OsPa2 (I4/mcm), (332) slab; r2SCAN+rVV10; work function: 3.6 eV
Ca2LaRuO6 (Pc); Boltzmann equation in the hybrid HSE06 (remark: without scattering by spins); ratio of the lattice thermal conductivity in HSE06 at 300 K in the best direction to that in the worst: 1.05; lattice thermal conductivity in HSE06 at 300 K in the worst direction: 1.95 W/(m K); mean lattice thermal conductivity at 300 K by the Boltzmann equation in HSE06: 1.99 W/(m K)
Li2GeO3 (lithium metagermanate) (Cmc21), temperature: 300; Boltzmann equation in the hybrid HSE06; mean lattice thermal conductivity at 300 K by the Boltzmann equation in HSE06: 10.84 W/(m K); lattice thermal conductivity in its worst direction at 300 K by the Boltzmann equation in HSE06: 8.03 W/(m K); ratio of the best direction's lattice thermal conductivity to the worst's at 300 K by the Boltzmann equation in HSE06: 1.78; mean width of the phonons, as a share of their frequency, at 300 K by the Boltzmann equation in HSE06: 1.71 %; share of the lattice thermal conductivity that is tunnelling between modes at 300 K by the Boltzmann equation in HSE06: 3.58 %
CuGaZr4 (I422); r2SCAN meta-GGA; density: 7.03 g/cm³; energy above competing phases: 18 meV/atom; states at Fermi level: 0.85 per eV per atom
Ba2SnTe3 (C2/m), temperature: 600, bands: hse06, carriers: electrons, doping: 19; r2SCAN's bands fitted to HSE06's (with spin-orbit coupling); band gap of the bands used, in HSE06 with spin-orbit coupling: 2.13 eV
N2Y3 (R-3m); Meep, on r2SCAN+rVV10; wire-grid extinction ratio at 365 nm: 10.2 dB; wire-grid transmittance at 365 nm: 73 %
CuHg2Te3 (Imm2); r2SCAN+rVV10; energy of formation: -0.1 eV/atom
Sr2NCl (strontium nitride chloride) (R-3m); HSE06+D3; energy of formation: -1.7 eV/atom
Mn4Fe3Al (Immm); r2SCAN+DMFT at 600 K with a fixed double counting, paramagnetic, from the conductivity under 0.5 eV; plasma energy of the conductivity under 0.5 eV by DMFT: 4.44 eV
Se4Sr2Zr (Pbam); r2SCAN+rVV10; volume: 28 Å³/atom
NdFe4Co (P-6m2), (20-21) surface; r2SCAN meta-GGA; surface energy: 1.9 J/m2
CuRhZr2 (P21/m), (10-1) slab; r2SCAN+rVV10; surface energy: 2.0 J/m2